DFT results

fully passivated Si(100)-2×1 with one OH on each dimer atom along one side of the row and one H on each along the other, band of the rock of CH3 bonded to Si (mixed with the antisymmetric Si-C stretch of CH3 bonded to Si; the 3rd highest in wavenumber of 3 such; 3 modes per cell) at the reacting site after the step O-H* + SiMe3(NMe2) → O-SiMe3* + HNMe2, computational cell 1.2 nm² in area | r2SCAN+rVV10 (remark: not checked against measurements; this method's intensities are noisy on Si and Ge, and weak ones by twofold or more; the product may have lower forms) | IR band intensity per simulation cell (electric field along the surface normal) 0.7 km/mol
low-cristobalite SiO2(101) (single-silanol coverage: 4.9 nm⁻²), band of the antisymmetric C-H stretch of CH3 bonded to Si (2 modes per cell) at the reacting site after the step O-H* + SiMe2(NMe2)2 → O-SiMe(NMe2)2* + CH4, computational cell 1.6 nm² in area | DFT (PBEsol) (remark: not checked against measurements; the product may have lower forms) | IR band intensity per simulation cell (electric field along the surface normal) 2.0 km/mol